Computed values

## adsorbed CF2 on Rh(211)
rev-vdW-DF2 results
shortest C–Rh bond length between adsorbate and surface: 2.03 Å
maximum F-C bond length within the adsorbate: 1.36 Å

## the aqueous cleavage of the Ge-Ge bond of Ge(GeH3)(OH)2-GeH3 (a cluster model of germanium) by F⁻ with NH4⁺, 3 further explicit waters, etchant at 1 mol/L, its parts already together, associative path
r²SCAN-D4/SMD//B3LYP-D4 results
remark: this method missed its lab check; ωB97M-V's barriers for Ge and SiGe are far above those from measured etch rates
effective activation Gibbs energy at 25 °C (maximum rise above the lowest preceding minimum, reactants included): 104.4 kJ/mol
log10(k_Eyring/s⁻¹) per bond at 25 °C with 1 mol/L pre-associated etchant: -5.5